Computed values

## KLiHfN₂ in P4̄m2
GGA-PBEsol results
volume per atom: 17 Å3/atom